Relaxed structures from a DFT study of a Si vacancy near the interface of nitrided SiO2 on the polar faces of 4H-SiC

They can include metastable forms and reference structures, such as a clean host or a free molecule. Learned potentials proposed many of the starting structures, and made any amorphous part.

A periodic cell (C83H3N13O62Si121, charge +4), relaxed in r2SCAN:
282
Lattice="11.0972 0 0 -0.4268 11.089 0 -0.4669 -0.38 26.8402" pbc="T T T"
C 7.97 0.726 0.555
C 2.006 2.083 0.728
C 6.31 6.534 0.748
C 3.257 7.282 0.664
C 0.204 7.95 0.664
C 10.11 2.963 0.808
N 4.987 1.407 0.94
C 1.195 5.071 0.881
N 8.364 8.814 0.905
N 5.388 9.598 0.877
N 10.527 10.998 0.915
N 7.078 3.634 0.991
N 4.171 4.303 0.991
N 9.229 5.848 1.026
N 2.434 10.284 0.96
Si 7.089 10.046 1.248
Si 9.707 1.167 1.311
Si 6.665 1.927 1.347
Si 5.013 7.896 1.278
Si 1.98 8.603 1.331
Si 10.034 9.325 1.283
Si 1.557 0.362 1.362
Si 3.732 2.609 1.362
Si 0.742 3.347 1.433
Si 8.762 4.155 1.437
Si 5.818 4.793 1.438
Si 2.92 5.517 1.439
Si 8.036 7.104 1.405
Si 4.125 10.794 1.363
Si -0.176 6.257 1.472
C 9.671 1.161 3.232
C 4.97 7.797 3.195
C 1.986 8.518 3.229
C 10.115 9.261 3.215
C 7.112 10.055 3.191
C 1.559 0.409 3.268
C 6.692 1.883 3.255
C 3.689 2.619 3.277
C 0.727 3.358 3.314
C 8.819 4.114 3.32
C 5.836 4.853 3.314
C 2.862 5.583 3.314
C -0.138 6.307 3.334
C 7.957 7.082 3.286
C 4.128 10.761 3.258
Si 8.819 10.517 3.842
Si 6.261 0.168 3.879
Si 3.274 0.894 3.889
Si 0.281 1.641 3.904
Si 8.388 2.38 3.894
Si 5.403 3.114 3.891
Si 2.424 3.85 3.932
Si 10.536 4.578 3.948
Si 7.538 5.353 3.922
Si 4.563 6.089 3.905
Si 1.573 6.81 3.91
Si 9.674 7.562 3.903
Si 6.683 8.328 3.857
Si 3.7 9.039 3.866
Si 0.705 9.774 3.862
C 6.262 0.166 5.79
C 3.281 0.896 5.791
C 0.286 1.646 5.824
C 8.395 2.38 5.797
C 5.424 3.125 5.802
C 2.419 3.861 5.843
C 7.539 5.357 5.809
C 4.564 6.093 5.801
C 1.571 6.822 5.807
C 9.667 7.568 5.796
C 6.678 8.311 5.772
C 3.698 9.033 5.779
C 0.711 9.756 5.78
C 8.821 10.508 5.76
C 10.545 4.586 5.856
Si 1.581 0.419 6.387
Si 9.669 1.135 6.396
Si 6.69 1.884 6.419
Si 3.691 2.613 6.396
Si 8.806 4.115 6.407
Si 5.834 4.857 6.422
Si 2.864 5.598 6.414
Si -0.146 6.343 6.408
Si 7.959 7.081 6.416
Si 4.982 7.814 6.414
Si 2.001 8.545 6.421
Si 10.098 9.29 6.41
Si 7.112 10.025 6.402
Si 4.134 10.754 6.411
Si 0.735 3.348 6.516
C 1.537 0.19 8.222
C 3.938 2.681 8.23
C 9.658 1.142 8.286
C 6.699 1.9 8.316
C 8.765 4.143 8.283
C 5.832 4.86 8.318
C 2.859 5.613 8.302
C -0.17 6.393 8.287
C 7.962 7.082 8.317
C 4.985 7.811 8.312
C 1.992 8.543 8.325
C 10.097 9.3 8.31
C 7.114 10.022 8.305
C 4.142 10.746 8.319
C 0.628 3.462 8.46
Si 7.962 0.64 8.947
Si 9.965 2.877 8.866
Si 1.139 5.242 8.881
Si 9.242 5.849 8.938
Si 8.392 8.805 8.945
Si -0.144 -0.059 8.955
Si 4.994 1.354 8.97
Si 7.097 3.63 8.96
Si 4.121 4.38 8.965
Si 6.258 6.587 8.951
Si 3.295 7.327 8.961
Si 0.276 8.084 8.962
Si 5.42 9.516 8.956
Si 2.459 10.268 8.979
Si 0.759 3.328 10.4
C 10.09 2.861 10.745
C 7.986 0.653 10.837
C 1.162 5.116 10.773
C 9.269 5.83 10.846
C 6.27 6.569 10.842
C 8.412 8.805 10.837
C -0.111 -0.078 10.853
C 5.009 1.375 10.852
C 7.16 3.626 10.866
C 4.153 4.35 10.858
C 3.283 7.298 10.857
C 0.281 8.034 10.874
C 5.418 9.504 10.861
C 2.443 10.248 10.879
C 1.991 2.14 11.254
Si 9.7 1.161 11.428
Si 7.979 7.079 11.434
Si 6.726 1.899 11.472
Si 3.805 2.633 11.505
Si 8.9 4.112 11.488
Si 5.874 4.851 11.487
Si 2.855 5.571 11.461
Si -0.135 6.286 11.505
Si 4.987 7.773 11.509
Si 1.988 8.506 11.496
Si 10.111 9.293 11.483
Si 7.122 10.02 11.474
Si 4.159 10.738 11.5
Si 1.582 0.316 11.554
C 1.396 2.717 12.407
C 9.727 1.204 13.31
C 6.727 1.909 13.338
C 7.979 7.092 13.29
C 3.79 2.613 13.413
C 5.892 4.847 13.388
C 2.832 5.532 13.366
C 4.966 7.736 13.428
C 1.982 8.496 13.376
C 10.116 9.347 13.386
C 7.125 10.034 13.358
C 4.165 10.725 13.383
C 8.93 4.117 13.452
C -0.139 6.303 13.457
C 1.623 0.362 13.551
Si 0.363 1.794 13.726
Si 2.305 3.771 13.71
Si 7.603 5.382 13.909
Si 9.635 7.647 13.945
Si 6.287 0.183 13.986
Si 8.434 2.393 13.975
Si 6.69 8.295 13.991
Si 3.696 8.998 13.955
Si 8.815 10.577 13.963
Si 3.376 0.886 14.061
Si 5.486 3.148 14.057
Si 4.555 5.975 14.071
Si 1.581 6.754 14.05
Si 0.715 9.712 14.121
Si 10.514 4.706 14.351
C 0.736 3.374 14.773
O 7.809 5.513 15.53
H 6.69 8.282 15.469
O 8.457 2.203 15.603
N 9.397 7.822 15.647
O 3.479 8.95 15.573
O 8.604 10.765 15.594
N 6.347 0.43 15.717
O 3.676 0.993 15.673
O 4.515 5.649 15.693
N 5.44 3.117 15.796
N 1.67 6.744 15.813
N 0.712 9.342 15.842
H 0.793 3.276 15.861
Si 7.968 0.764 16.245
O 10.362 5.36 16.15
Si 5.106 1.479 16.347
Si 2.139 8.396 16.295
Si 8.899 6.354 16.363
Si 10.432 8.724 16.717
Si 5.004 4.495 16.773
Si 0.633 6.155 17.063
O -0.134 7.46 17.612
O 6.104 5.194 17.734
O 7.959 0.861 17.814
O 3.895 3.901 17.833
O 8.346 6.564 17.816
O 2.516 8.302 17.818
O 9.789 9.595 17.892
O 4.958 1.525 17.951
O 1.034 5.504 18.499
Si 6.915 6.309 18.572
O 6.099 7.702 18.658
O 0.299 0.575 18.842
Si 3.998 2.568 18.788
O 2.539 1.905 18.954
Si 7.628 0.356 19.318
O 6.014 10.332 19.321
Si 10.02 10.414 19.276
Si 2.468 8.763 19.36
O 2.085 10.329 19.374
Si 1.746 0.662 19.582
Si 5.567 8.812 19.729
O 8.573 10.782 19.812
O 3.97 8.653 19.92
O 7.411 5.774 19.994
Si 0.642 6.266 19.983
O 1.401 7.718 20.011
O 10.115 6.142 20.103
O 7.416 1.698 20.177
O 4.608 2.823 20.244
O -0.366 9.748 20.602
Si 8.791 5.472 20.795
O 8.922 3.852 20.898
O 6.225 8.438 21.146
O 1.451 0.798 21.18
Si 7.912 2.675 21.385
O 1.184 5.579 21.357
Si 5.115 2.604 21.765
O 6.541 3.356 21.936
Si 0.217 10.634 21.861
O 5.395 1.05 22.157
O 7.586 10.414 22.19
O 8.586 6.117 22.252
O 8.648 1.816 22.545
Si 6.589 9.194 22.512
O 10.53 0.028 22.788
O 3.981 3.115 22.779
O 1.259 9.868 22.84
Si 8.976 0.305 23.026
Si 1.292 5.752 22.964
O 5.284 9.788 23.254
O 2.345 6.9 23.42
Si 5.259 0.218 23.538
Si 7.727 6.606 23.508
O 7.311 8.148 23.467
O 1.822 4.361 23.562
O 6.403 5.687 23.693
O -0.088 6.128 23.72
O 3.708 0.2 23.925
Si 3.177 3.654 24.054
Si 2.018 10.341 24.195
O 8.635 0.008 24.604
O 4.567 7.303 24.73
O 6.132 0.856 24.775
O 4.184 4.675 24.815
Si 5.286 5.848 24.831
O 8.643 6.556 24.83
Si 2.971 7.513 24.764
O 2.527 9.028 24.98
O 2.639 2.533 25.095
Si 10.131 6.053 25.069
O 1.487 0.121 25.163
O -0.073 2.161 25.22
O 8.248 2.384 25.363
Si 7.591 0.875 25.497
O 9.984 4.486 25.483
Si 1.406 1.655 25.677
Si 9.718 2.923 25.813
O 2.508 6.68 26.132
O -0.275 7.166 26.119
O 6.121 5.876 26.225
H 0.774 4.689 26.63

A periodic cell (C83H3N13O62Si121, net moment 2 μB), relaxed in r2SCAN:
282
Lattice="11.0972 0 0 -0.4268 11.089 0 -0.4669 -0.38 26.8402" pbc="T T T"
C 7.961 0.707 0.559
C 2.001 2.065 0.736
C 3.258 7.289 0.723
C 0.183 7.951 0.703
C 10.105 2.945 0.817
C 6.316 6.516 0.771
C 1.188 5.061 0.891
N 8.352 8.791 0.901
N 5.377 9.57 0.881
N 10.519 10.977 0.916
N 4.972 1.387 0.952
N 7.068 3.613 0.99
N 4.162 4.287 1
N 9.225 5.828 1.021
N 2.421 10.254 0.963
Si 9.705 1.141 1.329
Si 5.001 7.855 1.296
Si 10.024 9.294 1.312
Si 7.078 10.012 1.266
Si 1.55 0.331 1.384
Si 6.652 1.91 1.37
Si 3.724 2.596 1.398
Si 8.751 4.141 1.449
Si 8.024 7.08 1.417
Si 1.966 8.556 1.355
Si 4.111 10.762 1.381
Si 0.737 3.336 1.453
Si 5.813 4.778 1.458
Si 2.913 5.511 1.464
Si -0.185 6.253 1.486
C 9.659 1.14 3.235
C 4.966 7.771 3.211
C 10.107 9.247 3.227
C 7.103 10.033 3.192
C 1.552 0.389 3.274
C 6.676 1.864 3.264
C 3.67 2.6 3.302
C 0.71 3.337 3.322
C 8.803 4.095 3.317
C 5.822 4.825 3.324
C 2.846 5.554 3.338
C -0.147 6.292 3.338
C 7.955 7.062 3.289
C 1.965 8.504 3.254
C 4.116 10.736 3.266
Si 6.253 0.143 3.889
Si 3.262 0.872 3.916
Si 0.276 1.615 3.922
Si 8.377 2.359 3.903
Si 5.382 3.09 3.935
Si 7.523 5.335 3.931
Si 4.552 6.062 3.925
Si 1.563 6.793 3.931
Si 9.665 7.548 3.917
Si 6.673 8.301 3.867
Si 3.687 9.008 3.877
Si 0.702 9.756 3.905
Si 8.812 10.49 3.853
Si 2.395 3.82 3.986
Si 10.52 4.566 3.951
C 6.26 0.138 5.787
C 3.277 0.868 5.803
C 0.275 1.612 5.819
C 8.383 2.358 5.792
C 5.371 3.087 5.838
C 10.499 4.595 5.83
C 7.509 5.337 5.806
C 4.546 6.059 5.807
C 1.563 6.8 5.818
C 9.665 7.558 5.801
C 6.67 8.286 5.773
C 3.696 9.003 5.782
C 0.72 9.768 5.818
C 8.812 10.477 5.752
C 2.356 3.816 5.912
Si 9.663 1.098 6.388
Si 6.679 1.859 6.424
Si 8.783 4.106 6.397
Si 5.811 4.82 6.435
Si 2.844 5.562 6.439
Si -0.156 6.328 6.414
Si 7.955 7.06 6.418
Si 4.976 7.781 6.423
Si 1.997 8.523 6.435
Si 10.107 9.279 6.42
Si 7.112 9.998 6.406
Si 4.133 10.724 6.42
Si 1.587 0.417 6.457
Si 3.653 2.574 6.484
Si 0.582 3.336 6.589
C 9.679 1.085 8.256
C 6.704 1.857 8.306
C 8.794 4.12 8.258
C 5.807 4.792 8.32
C 2.896 5.583 8.305
C -0.156 6.366 8.283
C 7.973 7.058 8.309
C 5 7.777 8.313
C 2.016 8.521 8.328
C 10.149 9.312 8.31
C 7.134 9.994 8.299
C 4.164 10.708 8.313
C 1.697 0.512 8.374
C 3.597 2.484 8.39
Si 10.09 2.848 8.699
Si -0.065 -0.043 8.944
Si 7.991 0.624 8.928
Si 7.118 3.586 8.929
Si 1.173 5.199 8.87
Si 9.262 5.824 8.918
Si 6.262 6.535 8.944
Si 8.43 8.792 8.937
Si 5.441 9.484 8.947
Si 5.007 1.335 8.953
C 2.38 1.754 9.043
Si 4.091 4.28 8.972
Si 3.305 7.291 8.966
Si 0.301 8.059 8.953
Si 2.466 10.238 8.969
C 2.122 2.024 10.533
C 10.152 2.848 10.584
C 1.193 5.121 10.723
C -0.077 -0.095 10.836
C 8.019 0.634 10.82
C 5.032 1.347 10.837
C 7.164 3.589 10.815
C 9.292 5.809 10.812
C 6.295 6.539 10.838
C 8.44 8.781 10.83
C 5.445 9.478 10.848
C 4.166 4.321 10.865
C 3.307 7.271 10.867
C 0.304 8.025 10.857
C 2.461 10.214 10.87
Si 0.803 3.313 11.012
Si 9.749 1.158 11.384
Si 6.733 1.867 11.436
Si 3.74 2.58 11.431
Si 8.909 4.06 11.371
Si 8.012 7.047 11.427
Si 1.63 0.387 11.47
Si 5.892 4.814 11.472
Si 2.871 5.542 11.483
Si -0.098 6.28 11.467
Si 5.014 7.748 11.497
Si 2.011 8.489 11.493
Si 10.143 9.284 11.472
Si 7.15 10 11.454
Si 4.173 10.714 11.471
C 0.811 3.276 12.76
C 9.761 1.175 13.29
C 6.719 1.876 13.303
C 3.72 2.59 13.344
C 8.948 4.035 13.294
C 8.029 7.05 13.291
C 7.144 10.004 13.341
C 5.939 4.821 13.385
C 2.855 5.492 13.416
C -0.093 6.238 13.415
C 5 7.714 13.419
C 1.999 8.473 13.377
C 10.143 9.306 13.381
C 4.172 10.699 13.359
C 1.63 0.405 13.467
Si 0.398 1.825 13.834
Si 2.249 3.717 13.831
Si -0.321 4.355 13.8
Si 6.29 0.154 13.947
Si 8.447 2.356 13.897
Si 7.708 5.315 13.896
Si 9.708 7.571 13.946
Si 3.715 8.972 13.937
Si 8.84 10.557 13.928
Si 3.367 0.876 13.998
Si 5.455 3.117 13.977
Si 4.585 5.952 14.048
Si 6.734 8.255 13.971
Si 1.596 6.717 14.079
Si 0.749 9.734 14.064
C 0.76 3.294 15.101
O 8.43 2.204 15.541
O 8.009 5.417 15.511
H 6.752 8.247 15.453
O 3.667 0.963 15.625
O 3.516 8.934 15.561
O 8.6 10.761 15.565
N 6.339 0.414 15.691
N 5.394 3.098 15.74
O 4.573 5.674 15.689
N 9.54 7.758 15.659
N 0.762 9.424 15.816
N 1.656 6.785 15.86
Si 7.964 0.772 16.183
H 0.721 3.286 16.188
Si 5.085 1.461 16.29
Si 2.158 8.429 16.292
Si 9.026 6.295 16.417
Si 5.031 4.489 16.724
O 10.397 5.426 16.701
Si -0.599 8.768 16.694
Si 0.64 6.248 17.183
O 6.145 5.165 17.702
O 8.25 6.749 17.731
O 0.052 7.678 17.723
O 7.957 0.889 17.764
O 3.934 3.926 17.824
O 2.609 8.407 17.822
O 9.777 9.679 17.823
O 4.93 1.518 17.908
Si 6.897 6.346 18.507
O 1.178 5.654 18.619
Si 4.008 2.584 18.747
O 5.984 7.679 18.667
O 0.289 0.643 18.824
O 2.526 1.977 18.948
Si 10.019 10.461 19.216
Si 7.637 0.389 19.261
O 6.04 10.346 19.29
Si 2.486 8.847 19.356
O 2.086 10.413 19.364
Si 1.733 0.732 19.562
Si 5.558 8.841 19.717
O 9.008 -0.256 19.782
O 7.448 5.818 19.924
Si 0.692 6.376 20.033
O 3.969 8.773 19.982
O 7.418 1.729 20.135
O 10.149 6.217 20.123
O 1.447 7.835 20.097
O 4.617 2.802 20.22
O -0.373 9.806 20.562
Si 8.808 5.52 20.751
O 8.925 3.891 20.859
O 6.254 8.46 21.119
O 1.431 0.857 21.164
Si 7.914 2.709 21.339
O 1.192 5.658 21.403
Si 5.118 2.615 21.744
Si 0.21 10.677 21.829
O 6.54 3.384 21.896
O 5.427 1.072 22.155
O 8.559 6.124 22.221
O 7.599 10.433 22.166
O 8.641 1.845 22.506
Si 6.608 9.209 22.491
O 10.525 0.064 22.766
O 3.979 3.12 22.761
O 1.251 9.907 22.808
Si 8.969 0.338 23.009
Si 1.284 5.778 23.009
O 5.303 9.803 23.231
O 7.33 8.16 23.441
Si 5.271 0.229 23.529
Si 7.716 6.606 23.492
O 2.336 6.915 23.466
O 1.82 4.365 23.552
O 6.377 5.71 23.675
O -0.11 6.122 23.744
O 3.712 0.215 23.875
Si 3.174 3.658 24.046
Si 2.022 10.357 24.17
O 8.622 0.021 24.578
O 4.571 7.319 24.724
O 6.132 0.854 24.775
O 4.184 4.68 24.79
Si 5.281 5.863 24.844
O 8.62 6.532 24.81
Si 2.971 7.52 24.816
O 2.549 9.056 24.948
O 1.496 0.136 25.137
O 2.635 2.533 25.079
Si 10.11 6.051 25.105
O -0.071 2.16 25.227
O 8.251 2.371 25.361
Si 7.588 0.865 25.52
O 9.966 4.47 25.477
Si 1.408 1.656 25.697
Si 9.716 2.913 25.838
O 2.501 6.699 26.145
O -0.311 7.147 26.133
O 6.113 5.855 26.223
H 0.772 4.686 26.642

A periodic cell (C83H3N13O62Si121, charge +2), relaxed in HSE06:
282
Lattice="11.0972 0 0 -0.4268 11.089 0 -0.4669 -0.38 26.8402" pbc="T T T"
C 7.974 0.716 0.572
C 2.014 2.076 0.742
C 3.267 7.305 0.718
C 0.185 7.959 0.699
C 10.113 2.954 0.83
C 6.321 6.526 0.771
C 1.197 5.073 0.902
N 8.359 8.802 0.925
N 5.388 9.582 0.903
N 10.528 10.987 0.937
N 4.986 1.394 0.969
N 7.077 3.621 1.011
N 4.173 4.298 1.018
N 9.229 5.837 1.045
N 2.43 10.267 0.985
Si 9.713 1.152 1.33
Si 5.009 7.866 1.295
Si 10.032 9.304 1.316
Si 7.088 10.025 1.272
Si 1.558 0.343 1.38
Si 6.664 1.917 1.373
Si 3.737 2.604 1.389
Si 0.748 3.345 1.445
Si 8.757 4.15 1.45
Si 8.029 7.091 1.421
Si 1.97 8.566 1.353
Si 4.122 10.772 1.385
Si 5.823 4.79 1.462
Si 2.926 5.529 1.454
Si -0.18 6.265 1.484
C 9.669 1.152 3.249
C 4.974 7.784 3.218
C 10.115 9.259 3.24
C 7.113 10.044 3.207
C 1.559 0.402 3.285
C 6.686 1.873 3.276
C 3.685 2.607 3.3
C 0.722 3.352 3.326
C 8.808 4.104 3.327
C 5.831 4.835 3.336
C 2.858 5.573 3.336
C -0.141 6.307 3.345
C 7.959 7.073 3.301
C 1.97 8.517 3.261
C 4.126 10.745 3.276
Si 6.261 0.152 3.888
Si 3.272 0.879 3.902
Si 0.285 1.628 3.906
Si 8.384 2.368 3.901
Si 5.393 3.098 3.929
Si 2.422 3.838 3.941
Si 10.522 4.581 3.924
Si 7.53 5.346 3.931
Si 4.564 6.076 3.918
Si 1.57 6.806 3.92
Si 9.668 7.561 3.914
Si 6.679 8.313 3.867
Si 3.694 9.016 3.872
Si 0.708 9.768 3.902
Si 8.821 10.501 3.855
C 6.266 0.145 5.793
C 3.288 0.872 5.797
C 0.289 1.64 5.841
C 8.388 2.367 5.8
C 5.376 3.092 5.844
C 10.507 4.606 5.82
C 7.519 5.343 5.816
C 4.557 6.071 5.808
C 1.568 6.812 5.816
C 9.667 7.571 5.806
C 6.677 8.297 5.78
C 3.701 9.01 5.784
C 0.725 9.788 5.828
C 8.825 10.497 5.765
C 2.401 3.838 5.872
Si 1.608 0.43 6.443
Si 9.666 1.12 6.385
Si 6.681 1.864 6.416
Si 0.664 3.385 6.411
Si 8.787 4.108 6.388
Si 5.815 4.827 6.43
Si 2.858 5.582 6.409
Si -0.154 6.345 6.392
Si 7.957 7.069 6.416
Si 4.982 7.79 6.416
Si 2.001 8.537 6.423
Si 10.111 9.292 6.419
Si 7.12 10.008 6.404
Si 4.143 10.725 6.407
Si 3.666 2.567 6.456
C 9.712 1.127 8.261
C 6.69 1.867 8.306
C 8.79 4.123 8.26
C 5.793 4.791 8.319
C 2.857 5.542 8.287
C -0.166 6.348 8.269
C 7.966 7.062 8.31
C 4.987 7.768 8.31
C 2.003 8.53 8.323
C 10.149 9.32 8.314
C 7.138 10.003 8.3
C 4.161 10.706 8.311
C 1.704 0.572 8.386
C 3.531 2.476 8.393
Si 10.005 2.866 8.82
Si 7.986 0.63 8.938
Si 7.1 3.592 8.938
Si 1.145 5.228 8.879
Si 9.242 5.831 8.927
Si 6.255 6.535 8.948
Si 8.425 8.794 8.943
Si -0.069 -0.043 8.972
Si 5.02 1.309 8.968
C 2.387 1.744 9.048
Si 4.089 4.281 8.989
Si 3.293 7.286 8.966
Si 0.292 8.061 8.958
Si 5.443 9.477 8.95
Si 2.489 10.218 8.988
C 2.139 1.99 10.503
C 10.123 2.833 10.642
C 1.177 5.09 10.695
C -0.089 -0.104 10.845
C 8.011 0.628 10.82
C 5.027 1.341 10.834
C 7.156 3.587 10.817
C 9.28 5.8 10.813
C 6.286 6.534 10.835
C 8.431 8.776 10.828
C 5.434 9.47 10.843
C 4.163 4.318 10.864
C 3.293 7.254 10.856
C 0.294 8.009 10.851
C 2.454 10.203 10.868
Si 0.786 3.292 11.019
Si 9.73 1.135 11.421
Si 6.73 1.864 11.445
Si 3.75 2.586 11.437
Si 8.887 4.065 11.409
Si 8 7.045 11.432
Si 1.612 0.358 11.483
Si 5.89 4.816 11.483
Si 2.865 5.529 11.487
Si -0.118 6.268 11.474
Si 5.003 7.738 11.5
Si 2 8.471 11.495
Si 10.129 9.267 11.481
Si 7.139 9.99 11.459
Si 4.17 10.703 11.48
C 0.817 3.255 12.751
C 9.754 1.162 13.303
C 6.712 1.87 13.299
C 3.711 2.581 13.329
C 8.942 4.026 13.306
C 8.021 7.044 13.285
C 7.132 9.996 13.334
C 5.934 4.814 13.381
C 2.842 5.479 13.402
C -0.098 6.223 13.402
C 4.989 7.703 13.409
C 1.989 8.46 13.362
C 10.133 9.296 13.375
C 4.165 10.69 13.351
C 1.626 0.396 13.45
Si 0.393 1.811 13.831
Si 2.245 3.706 13.828
Si -0.325 4.344 13.798
Si 8.436 2.344 13.909
Si 7.701 5.313 13.906
Si 9.699 7.561 13.949
Si 3.704 8.96 13.931
Si 8.825 10.542 13.938
Si 6.282 0.149 13.951
Si 3.364 0.866 13.992
Si 5.45 3.111 13.982
Si 4.575 5.941 14.048
Si 6.723 8.248 13.968
Si 1.588 6.709 14.082
Si 0.741 9.716 14.06
C 0.759 3.281 15.08
H 6.736 8.244 15.445
O 8.42 2.189 15.54
O 8.011 5.418 15.505
O 3.499 8.924 15.543
O 3.659 0.962 15.605
N 9.533 7.754 15.65
O 8.574 10.748 15.56
N 6.324 0.415 15.679
N 5.379 3.095 15.73
O 4.552 5.653 15.674
N 1.651 6.777 15.846
N 0.755 9.411 15.792
Si 7.946 0.761 16.191
H 0.717 3.274 16.166
Si 5.071 1.46 16.289
Si 2.145 8.42 16.288
Si 9.027 6.292 16.421
Si 5.024 4.487 16.732
O 10.401 5.421 16.67
Si -0.601 8.764 16.689
Si 0.636 6.238 17.181
O 6.142 5.179 17.68
O 8.246 6.747 17.722
O 0.05 7.668 17.697
O 7.932 0.88 17.762
O 3.938 3.918 17.825
O 2.594 8.414 17.808
O 9.803 9.687 17.811
O 4.914 1.516 17.895
Si 6.898 6.344 18.512
O 1.17 5.648 18.609
O 5.992 7.674 18.677
O 0.285 0.648 18.822
Si 4 2.576 18.754
O 2.52 1.971 18.936
Si 10.025 10.463 19.215
Si 7.631 0.373 19.264
Si 2.477 8.847 19.349
O 6.031 10.338 19.283
O 2.075 10.41 19.356
Si 1.728 0.73 19.56
Si 5.55 8.837 19.72
O 8.574 10.803 19.755
O 7.459 5.802 19.913
Si 0.692 6.369 20.032
O 3.96 8.763 19.96
O 7.428 1.71 20.136
O 10.154 6.198 20.119
O 1.436 7.83 20.072
O 4.613 2.781 20.221
O -0.369 9.82 20.563
Si 8.814 5.502 20.748
O 8.928 3.876 20.85
O 6.23 8.473 21.128
O 1.435 0.863 21.159
Si 7.917 2.7 21.333
O 1.199 5.671 21.406
Si 5.123 2.612 21.745
Si 0.213 10.69 21.829
O 6.543 3.379 21.878
O 5.43 1.077 22.177
O 8.562 6.104 22.218
O 7.617 10.426 22.166
O 8.635 1.843 22.509
Si 6.617 9.213 22.493
O 10.531 0.077 22.767
O 3.993 3.129 22.763
O 1.254 9.93 22.814
Si 8.975 0.34 23.004
Si 1.297 5.781 23.009
O 5.332 9.814 23.257
O 7.344 8.154 23.425
Si 5.283 0.232 23.546
O 1.835 4.368 23.544
Si 7.727 6.603 23.483
O 2.346 6.914 23.476
O 6.388 5.715 23.694
O -0.088 6.12 23.763
O 3.728 0.208 23.902
Si 3.187 3.668 24.04
Si 2.027 10.364 24.174
O 8.629 0.033 24.578
O 4.574 7.325 24.746
O 6.137 0.862 24.798
O 4.189 4.69 24.796
Si 5.285 5.87 24.848
O 8.634 6.539 24.803
Si 2.976 7.529 24.817
O 2.535 9.056 24.956
O 2.646 2.552 25.088
Si 10.118 6.061 25.105
O 1.51 0.148 25.152
O -0.057 2.181 25.247
O 8.263 2.379 25.384
Si 7.6 0.875 25.513
O 9.972 4.489 25.513
Si 1.424 1.67 25.689
Si 9.726 2.927 25.842
O 6.102 5.86 26.242
O 2.511 6.722 26.163
O -0.318 7.152 26.155
H 0.771 4.698 26.652
